Calculated properties

Se3S in P3_121 by HSEsol -> magnetization M 0.00 Bohr magnetons per atom